Computed values

According to PBEsol, the (100) surface plane of sodium actinium lead sulfide NaAcPb2S4 (I4/mmm) (thickness t = 14.8 Å) has an IP of 4.31 eV. At the HSEsol level, the (110) surface plane of PtPd4Cu4 intermetallic (I4/mmm) (thickness t = 11.4 Å) (remark: doubtful: it includes the strain energy of another functional's geometry) shows a surface energy σ of 1.68 J/m^2. At the r²SCAN level, the (001) surface plane of yttrium palladium antimonide YPd4Sb2 (P4_2/mnm) (thickness t = 6.5 Å) shows a DOS near EF (about ±0.2 eV) of 0.471 states/eV per atom. At the MACE-MPA-0 (machine-learned potential) level, the cobalt nickel boride Co3NiB4 (Cm) shows a V/N of 7.9 Å³ per atom. According to PBEsol, Pu2Zn3Pd intermetallic (R-3m) (remark: not the ground state) has a DOS near EF (about ±0.4 eV) of 1.964 states/eV per atom, a DOS spin polarization near EF of 65.56 %, a highest spin magnetic moment among all atomic sites of 5.052 μ_B and a mixing enthalpy with respect to Fd-3m PuZn2 and Fd-3m PuPd2 of -24.76 meV atom⁻¹. According to r²SCAN, Ga2Al2PAs3 (Pmm2) has a computed band gap of 1.55 eV. At the PBEsol+SOC level, PuGe3 (Pm-3m) (remark: not the ground state) shows a DOS near EF (about ±0.4 eV) of 1.240 states/eV per atom, a highest spin magnetic moment among all atomic sites of 4.064 μ_B and a maximum on-site orbital magnetic moment (absolute value) of 1.953 μ_B. According to HSE06, Zn on the Ag site (next to 5 Ag and 7 Pt) in Pt7Ag5 intermetallic (P2/m) (site fraction 1/10) has a DOS near EF (about ±0.4 eV) of 0.552 states/eV per atom. According to optB88-vdW, Sr on the Ba site (6-fold site) in barium magnesium arsenide Ba3Mg2As4 (C2/m) (site fraction 1/12) (remark: doubtful: it includes the strain energy of another functional's geometry) has a ΔE_sub of -0.02 eV. At the r²SCAN level, Zr8Pt2In3Ga3 intermetallic (I4/mmm) (remark: doubtful: the cells may differ in a second way, such as a distortion that only some of them made, so their differences needn't come from the stated change) shows a nearest-neighbor distance averaged over all atoms of 2.968 Å. According to HSE06, the (11-20) surface plane of indium aluminum oxide InAlO3 (R3c) (thickness t = 5.1 Å) has a surface energy σ of 1.27 J/m^2. According to r2SCAN+D3(BJ), the (001) surface of Nb3Ga2C (P4132) (3.5 Å film) has a surface energy σ of 2.85 J/m^2. At the r²SCAN level, Ge9Si7 (R3m) shows a length of lattice vector a of 3.935 Å and a unit cell dimension c of 77.08 Å. According to PBEsol, Sb on the Bi site in platinum bismuth selenide PtBiSe (P2_13) (site fraction 1/8) has a DOS near EF (about ±0.4 eV) of 0.428 states/eV per atom. At the PBEsol level, Zn on the Ga site in GaBPAs (R3m) ((0001) biaxial strain ε∥ = -1.2% (ordered-cell indexing), 1 of 7 sublattice sites) (remark: doubtful) shows a ΔE_sub of 0.43 eV. According to PBEsol, the nickel indium tin selenide Ni3InSnSe2 (R-3m) has a DOS near EF (about ±0.4 eV) of 0.524 states/eV per atom.